At the r2SCAN meta-GGA level, one Cl atom captured by the B monovacancy in ZrB2 in P6/mmm (Cl coordination: 3 B + 6 Zr) (remark: not checked against measurements) shows a vacancy trapping energy of interstitial chlorine neglecting zero-point energy (positive when trapping is favorable) of 6.37 eV and a ZPE-corrected binding energy of interstitial chlorine to the vacancy (positive for attraction) of 6.42 eV.
At the r2SCAN meta-GGA level, Cl trapped at a vacancy of Al in Ni2Al3 in P-3m1 (the lowest of the inequivalent Al sites, Cl next to 3 Al and 1 Ni, host Ni displaced off the lattice sites) (remark: not checked against measurements; the lowest interstitial has a host atom off its site, which may take a high barrier to reach; in the undisturbed crystal it would dissolve less, bind to vacancies much more strongly and perhaps move faster; includes the vacancy's move to another kind of site) shows a vacancy trapping energy of interstitial chlorine neglecting zero-point energy (positive when trapping is favorable) of 2.54 eV and a ZPE-corrected binding energy of interstitial chlorine to the vacancy (positive for attraction) of 2.54 eV.